Computed values

1. NaMgAsO4 (space group I-4), at 20 GPa: r²SCAN cell length a 5.128 Å, lattice parameter c 5.965 Å, D_calc 3.943 g/cm^3, mean nearest-neighbor separation 1.765 Å, minimum first-shell distance around Na 2.106 Å, longest Na–neighbour distance in the first coordination sphere 2.106 Å
2. MoNb2CN2 (space group I4/mmm): PET-MAD-S 1.6 (machine-learned potential) enthalpy of formation -0.75 eV/atom
3. Ti3Rh2Pt (space group P4/mmm): GGA-PBEsol lowest optical-branch frequency at the BZ center (negative for an imaginary mode) 66.06 cm-1
4. NaZnSH (space group R-3m): HSE calculated band gap 3.99 eV
5. kesterite Cu2ZnGeS4 (space group I-4), +3% biaxial strain in the (100) plane, other dimensions held: r²SCAN lowest optical-branch frequency at the BZ center (negative for an imaginary mode) 79.58 cm-1
6. Na2PbBr4 (space group Cmmm): MACE-MPA-0 (machine-learned potential) enthalpy of formation -1.45 eV/atom
7. Ba10SbP7 (space group C2): HSE calculated band gap 1.41 eV
8. RbSnSb (space group R3m): PET-OMat-S+D3(BJ) (machine-learned potential) (remark: without LO-TO splitting) highest Γ-point phonon frequency 172 cm-1